Calculated properties

Calculations on B GB diffusion in fcc Rh (along the Σ7 (321)[-111] symmetric tilt GB) with PBEsol (remark: the same calculation in r2SCAN missed its lab check) yield an energy change on segregation from the lowest-energy site in bulk Rh (negative if energetically favourable) of -1.30 eV.